Computed values

[PBEsol] Ba2CdO6W [I4/m, No. 87]: shear modulus (Hill average) = 37.80 GPa, Young's modulus (Hill average) = 103.5 GPa, elastic constant C11 = 198.7 GPa, elastic constant C12 = 87.05 GPa, elastic constant C13 = 100.7 GPa
[SevenNet-0 (machine-learned potential)] CuIrNb2 [P4/mmm, No. 123] (remark: doubtful: it relaxed to a cell whose proportions differ from the given one's by over 8%): shear modulus (Hill average) = 21.94 GPa, Young's modulus (Hill average) = 62.16 GPa, elastic constant C11 = 140.6 GPa, elastic constant C12 = 98.03 GPa, elastic constant C13 = 126.1 GPa, elastic constant C33 = 186.3 GPa
[MACE-MPA-0 (machine-learned potential)] ordered InAs0.8Sb0.2 [R3m, No. 160]: shear modulus (Hill average) = 18.72 GPa, Young's modulus (Hill average) = 49.71 GPa, elastic constant C11 = 79.04 GPa, elastic constant C12 = 35.07 GPa, elastic constant C13 = 30.09 GPa, elastic constant C33 = 85.01 GPa
[PET-OMat-S (machine-learned potential)] ordered Sc0.25Ga0.5Al0.25N [P-42m, No. 111]: shear modulus (Hill average) = 76.20 GPa, Young's modulus (Hill average) = 197.2 GPa, elastic constant C11 = 228.4 GPa, elastic constant C12 = 129.4 GPa, elastic constant C13 = 124.6 GPa, elastic constant C33 = 224.2 GPa
[PET-OMat-S (machine-learned potential)] SrMgAg2Zn2 [P-3m1]: shear modulus (Hill average) = 19.68 GPa, Young's modulus (Hill average) = 51.48 GPa, elastic constant C11 = 90.09 GPa, elastic constant C12 = 42.89 GPa, elastic constant C13 = 25.57 GPa, elastic constant C33 = 54.17 GPa
[PBEsol] Cu4W [I4/mmm, No. 139]: shear modulus (Hill average) = 74.56 GPa, Young's modulus (Hill average) = 198.4 GPa, elastic constant C11 = 333.6 GPa, elastic constant C12 = 120.6 GPa, elastic constant C13 = 156.4 GPa, elastic constant C33 = 235.4 GPa
[PBEsol] HgTe [F-43m]: shear modulus (Hill average) = 14.26 GPa, Young's modulus (Hill average) = 38.42 GPa, elastic constant C11 = 52.55 GPa, elastic constant C12 = 36.56 GPa, elastic constant C44 = 21.00 GPa, Poisson's ratio (Hill average) = 0.347 [measured: shear modulus 14.6 GPa (290 K, Hill average from single-crystal stiffnesses), Young's modulus 39.4 GPa (290 K, Hill average from single-crystal stiffnesses), C11 54.8 GPa (zincblende, 290 K), C12 36.6 GPa (cubic), C44 20.5 GPa (zincblende, 300 K), Poisson's ratio 0.35 (290 K, Hill average from single-crystal stiffnesses)]
[MACE-MPA-0 (machine-learned potential)] Y2Ir2Cu [Immm]: shear modulus (Hill average) = 39.62 GPa, Young's modulus (Hill average) = 106.3 GPa, Poisson's ratio (Hill average) = 0.342, longitudinal speed of sound in a polycrystal = 3.979 km/s, transverse speed of sound in a polycrystal = 1.949 km/s, elastic Debye temperature = 240.4 K
[SevenNet-0 (machine-learned potential)] CTaTi [P21/m, No. 11] (remark: doubtful: the cell is unstable against strain in DFT): shear modulus (Hill average) = 71.80 GPa, Young's modulus (Hill average) = 190.6 GPa, Poisson's ratio (Hill average) = 0.327, longitudinal speed of sound in a polycrystal = 5.352 km/s, transverse speed of sound in a polycrystal = 2.713 km/s, elastic Debye temperature = 378.7 K
[MACE-MPA-0+D3(BJ) (machine-learned potential)] AgAsO4Sr [Cmcm, No. 63]: shear modulus (Hill average) = 24.17 GPa, Young's modulus (Hill average) = 65.85 GPa, Poisson's ratio (Hill average) = 0.362, longitudinal speed of sound in a polycrystal = 4.667 km/s, transverse speed of sound in a polycrystal = 2.169 km/s, elastic Debye temperature = 292.1 K
[PET-OMAD-S (machine-learned potential)] AlCuMg [Cmcm, No. 63]: shear modulus (Hill average) = 45.65 GPa, Young's modulus (Hill average) = 113.3 GPa, Poisson's ratio (Hill average) = 0.241, longitudinal speed of sound in a polycrystal = 5.829 km/s, transverse speed of sound in a polycrystal = 3.404 km/s, elastic Debye temperature = 444.8 K
[PBEsol] In6P2As3Sb [P-4m2]: shear modulus (Hill average) = 26.16 GPa, Young's modulus (Hill average) = 67.96 GPa, elastic constant C11 = 95.82 GPa, elastic constant C12 = 29.17 GPa, elastic constant C13 = 44.58 GPa, elastic constant C33 = 78.90 GPa
[PBEsol] Ca2LiNTe [P4/mmm, No. 123]: shear modulus (Hill average) = 46.43 GPa, Young's modulus (Hill average) = 110.2 GPa, elastic constant C11 = 130.7 GPa, elastic constant C12 = 25.25 GPa, elastic constant C13 = 31.82 GPa
[PET-OMAD-S (machine-learned potential)] CrTa [Pm-3m, No. 221]: shear modulus (Hill average) = 55.97 GPa, Young's modulus (Hill average) = 154.2 GPa, elastic constant C11 = 327.9 GPa, elastic constant C12 = 150.3 GPa, elastic constant C44 = 40.72 GPa, Poisson's ratio (Hill average) = 0.377
[SevenNet-0 (machine-learned potential)] ordered GaP0.25As0.25Sb0.5 [Amm2, No. 38]: shear modulus (Hill average) = 18.32 GPa, Young's modulus (Hill average) = 48.73 GPa, Poisson's ratio (Hill average) = 0.330, Vickers hardness (empirical estimate) = 2.766 GPa, longitudinal speed of sound in a polycrystal = 3.779 km/s, transverse speed of sound in a polycrystal = 1.903 km/s
[PET-MAD-S 1.6 (machine-learned potential)] Cd2Sn2As2BiSb [C2]: shear modulus (Hill average) = 19.39 GPa, Young's modulus (Hill average) = 50.83 GPa, highest zone-centre vibration of the computed cell = 203.6 cm⁻¹, energy of mixing from CdSnAsSb and CdSnAsBi in the I212121 structure = 1.477 meV/atom, Poisson's ratio (Hill average) = 0.311, longitudinal speed of sound in a polycrystal = 3.404 km/s